{"compound": "a-InGaZnO₄ (low density, 4.75 g/cc)", "system": "O atom (bonded to 2 In, 1 Ga and 1 Zn; 3.60 Å from the defect) at interstitial H (charge +1; as a hydroxyl; nearest metals Zn at 2.5 Å, Ga at 2.6 Å, Zn at 2.6 Å, In at 2.6 Å and In at 2.8 Å)", "method": "HSE06 on r²SCAN geometries", "remark": "such values missed their lab check; a learned potential made the glass", "¹⁷O QCC (C_Q) [MHz]": -1.99}